Simulation summary

Formula	Space group	Case	Theory	Remark	Result
rock-salt ZrN	Fm-3m	C on N's site next to a vacancy of N, in the lowest form on its migration path	r2SCAN	a rival form or path lies close; not checked against measurements	Ω_rel 2.3 Å³
Mg-doped m-Hf0.5Zr0.5O2 (P21/c), 3.12 cat% Mg, with 1.56% compensating O vacancies	-	εxx = εyy = -2% referred to the polar phase's (001) plane, this phase's own lowest-energy orientation, one SQS realization, Zr16Hf15MgO63	PBEsol	not checked against measurements	average low-frequency dielectric constant at constant strain 18.2; out-of-plane static dielectric constant (constant strain, long axis parallel to the film normal, twofold axis perpendicular to it) 15.6; average high-frequency dielectric constant ε∞ 5.09; lowest principal static dielectric constant at constant strain 15.3; intermediate principal static κ at fixed strain 19.1; largest eigenvalue of the static dielectric tensor at fixed strain 20.1
free pair of neutral helium and krypton atoms	-	lowest electronic state found, head-on collision, vs. center-of-mass energy	scalar-relativistic CCSD(T)	the same calculation in r2SCAN missed its lab check on noble gases' repulsion below 80 eV; less sure, as one determinant describes the pair poorly	distance of closest approach at 30 eV 0.948 Å
F on O's site in amorphous In-Zn oxide (In:Zn = 5:1)	-	at an O site originally bonded to Zn at 1.86 Å, Zn at 1.98 Å, In at 2.04 Å, Fermi level at the conduction band minimum, against ½F2 and ½O2	HSE06	a learned potential made the glass; not checked against measurements; one site in one model	defect formation energy E^f[X^q] for q = +1 -1.73 eV
gaseous WF4	-	p = 10 Pa, p(N2) = 100 Pa	unimolecular rate theory on PBE0-D3(BJ)	the same calculation in ωB97M-V missed its lab check on main-group rates; the fastest channel needs a change of spin, so may be far slower	log10(k_max / s⁻¹) for total one-step unimolecular decomposition at 100 °C, with k_max an upper bound -51.3; log10(k_max / s⁻¹) for total one-step unimolecular decomposition at 200 °C, with k_max an upper bound -37.0; log10(k_max / s⁻¹) for total one-step unimolecular decomposition at 300 °C, with k_max an upper bound -27.9; log10(k_max / s⁻¹) for total one-step unimolecular decomposition at 400 °C, with k_max an upper bound -21.6
gas-phase reaction B(OMe)3 → B(OMe)2 + OMe	-	-	ωB97M(2)//PBE0-D3(BJ)	not checked against measurements	reaction enthalpy for bond cleavage at 298 K 564.0 kJ mol⁻¹
gaseous SiH2FI⁺	-	doublet, cation of: fluoroiodosilane	ωB97X-D3(BJ)	-	θ(H–Si–I) 100 degrees
reaction 3 RhF6(g) + 17/4 Si2H6(g) → Rh3Si4(s) + 9/2 SiF4(g) + 51/4 H2(g)	-	-	ωB97M-V with measured sublimation enthalpies and rev-vdW-DF2's formation energy of the solid	this method missed its lab check	enthalpy of reaction at 298 K -62.07 eV
underdense amorphous InGaZnO4 of density 5.24 g/cm³	-	In atom (bonded to 5 O; 3.68 Å from the defect) at an O vacancy (charge 0; the missing O was bonded to 1 Ga and 2 Zn; nearest metals Ga at 1.6 Å, Zn at 1.7 Å, Zn at 2.1 Å, Zn at 2.9 Å and Ga at 3.0 Å)	LAK on r2SCAN geometries	such values missed their lab check, which had only other elements; a learned potential made the glass; includes a lasting rearrangement of the glass	QCC C_Q for In-115 98 MHz
free-standing (111) slab of polar orthorhombic (Pca21) ZrO2 with 5 cation layers	-	top and bottom surfaces each losing 1 O per 46 Å² cell and gaining 2 Cl per O lost, polar direction c	r2SCAN+rVV10	not checked against measurements; it may have no barrier to the lower form; only metastable	average net cation charge from Bader analysis in cation layer 1, counted from the face with positive bound charge 2.63 e; average net cation charge from Bader analysis in cation layer 2, counted from the face with positive bound charge 2.68 e; average net cation charge from Bader analysis in cation layer 3, counted from the face with positive bound charge 2.68 e; average net cation charge from Bader analysis in cation layer 4, counted from the face with positive bound charge 2.68 e; average net cation charge from Bader analysis in cation layer 5, counted from the face with positive bound charge 2.64 e
TaCl5 on O-terminated TiN(111), with 1 ML O in the next-layer N sites and 1/3 of the O atoms capped by H	-	intact molecule, surface coverage 1.08 nm^-2	r2SCAN+rVV10	an idealized termination; a bond of the surface opens	shortest Cl-Ti bond length between adsorbate and surface 2.40 Å; shortest Ta-H bond length between adsorbate and surface 1.80 Å; minimum H-bond length, surface O-H···Cl (H···acceptor distance) 2.58 Å; largest Δr(Ta–Cl) upon adsorption 0.282 Å
oxygen vacancy near the a-HfO2/a-InGaZnO4 interface	-	layer: amorphous InGaZnO4, distance from interface 2: 5.2 Å, bonded atoms: 1 Ga + 2 In	HSE06	one site in one model; one charge is only metastable; the glass itself may hold the carrier; includes a wider rearrangement of the stack; not converged with the cell's size; a lower structure may be missing; this method missed its lab check; includes rebonding	unrelaxed trap level (+1 → +2, initial-state geometry) above the valence band top of amorphous InGaZnO4 1.50 eV; lattice relaxation energy following the vertical +1 → +2 transition 2.07 eV; ΔQ = (Σ mi ΔR_i²)^½ between charge states +2 and +1 15.6 amu^½ Å
4H-SiC	P63mc	interstitial H, net spin 0 μB at charge +1 and 1 μB at charge 0	DD-r2SCAN	one charge is never the lowest (negative U); one vibration describes it poorly; from an extrapolated curve; such values missed their lab check	S (q = 0, from the q = +1 geometry) 22
gas-phase dissociative electron attachment e⁻ + Si(CH2Ph)F3 → SiF3⁻ + CH2Ph	-	-	ωB97M-V//ωB97X-D3(BJ)	not checked against measurements	thermodynamic threshold (T = 0 K) 1.29 eV
amorphous In-Ga oxide (In:Ga = 1:2)	-	O atom (bonded to 2 In and 1 Ga; 2.37 Å from the defect) at interstitial H (charge -1; as a hydroxyl; nearest metals In at 2.6 Å, In at 2.7 Å, Ga at 2.9 Å, Ga at 3.0 Å and Ga at 3.2 Å)	HSE06 on r2SCAN geometries	such values missed their lab check; a learned potential made the glass; metals trap two of the electrons, and in HSE06 such forms are almost never as stable as charge +1; includes a lasting rearrangement of the glass	nuclear quadrupole coupling constant C_Q of ¹⁷O 6.72 MHz
gas-phase reaction SiI4 + HF → SiFI3 + HI	-	-	ωB97M(2)//PBE0-D3(BJ)	not checked against measurements; the barrier from the reactants' complex may be much higher	ΔH‡ (298 K), one step, relative to separated reactants 129.3 kJ mol⁻¹